[PET-MAD-S 1.6 (machine-learned potential)] Ga₂Al₂AsP₂Sb (Pm, no. 6): G_Hill = 38.62 GPa, VRH-averaged elastic modulus E = 97.18 GPa, highest phonon frequency at q = 0 for the cell used in the calculation = 426.8 1/cm, Poisson's ratio (Voigt–Reuss–Hill average) = 0.258, empirical Vickers hardness estimate = 5.831 GPa, polycrystalline longitudinal sound velocity = 5.401 km s⁻¹
[GGA-PBE] ScNb (P-6m2, no. 187), superlattice with 3/3 periodicity: V/N = 21.3 Å^3/atom
[PBE+D3(BJ)] WSSe, two-dimensional (2D) nanosheet, 180°-twisted bilayer, Se-on-S stacking (remark: doubtful): electron affinity = 4.68 eV
[GGA-PBEsol] FeWSi₂ (Amm2, no. 38): D(E) averaged from about 0.4 eV below to about 0.4 eV above E_F = 0.638 states/eV per atom, DOS spin polarization near E_F = -14.15 %, max. atomic spin moment m_s = 0.928 Bohr magnetons
[PBEsol+D3(BJ)] Ba2SnGeO6 (P4/mmm), 1 + 1 superlattice (remark: doubtful: it includes the strain energy of another functional's geometry): ΔH_f = -2.37 eV per atom
[optB88-vdW] PbTl₂GeTe₂, two-dimensional (2D) nanosheet, double layer, interlayer rotation 180°, Te–Te eclipsed across the interface: D(E) averaged from about 0.2 eV below to about 0.2 eV above E_F = 0.142 states/eV per atom, binding energy per unit area between the two layers = 0.208 J m-2
[GGA-PBE] LaAgO2 (R-3m): effective mass of electrons = 0.75 mₑ
[GW (G₀W₀@PBE)] InAlN₂ (P3m1, no. 156): computed band gap E_g = 1.90 eV [measured: Al0.5In0.5N (alloy, wurtzite, P63mc): optical gap = 2.56 eV (film, sputtered on sapphire, degenerate n-type 10^20-10^21 cm-3, Burstein-Moss shifted)]
[PET-OMAD-S+D3(BJ) (machine-learned potential)] Ga₂ScAlAs₄ (Pc, no. 7), superlattice with 2/2 periodicity: ΔH_f = -0.36 eV per atom
[DFT-LDA] CoPtAl₂ (P2₁, no. 4): magnetic moment per atom = 0.00 μ_B/atom
[DFT-LDA] VMoN₂ (P-3m1, no. 164): computed band gap E_g = 0.00 eV
[PET-OMAD-S (machine-learned potential)] PdPtGeSi (Pm, no. 6), superlattice with 1/1 periodicity: incompressibility = 158 GPa
[GGA-PBEsol] ZnCdC₂O₆ (R32, no. 155), superlattice with 2/2 periodicity: mass per unit volume = 4.774 g/cm³, mean nearest-neighbour distance = 1.470 Å, unit-cell parameter a = 4.790 Å, c = 31.27 Å, average distance from Cd to its 6 nearest neighbors = 2.289 Å, average distance from Zn to its 6 nearest neighbors = 2.113 Å
[r²SCAN] antiperovskite ZnCCo₃: D(E) averaged from about 0.4 eV below to about 0.4 eV above E_F = 0.758 states/eV per atom, DOS spin polarization near E_F = -59.96 %, max. atomic spin moment m_s = 1.394 Bohr magnetons
[GGA-PBE] NiSi₂ (Fm-3m, no. 225) (remark: doubtful: it includes the strain energy of another functional's geometry): ΔH_f = -0.34 eV per atom [measured: formation enthalpy = -87.7 kJ/mol]
[DFT-LDA] AuNiPdSn (P3m1, no. 156): computed band gap E_g = 0.00 eV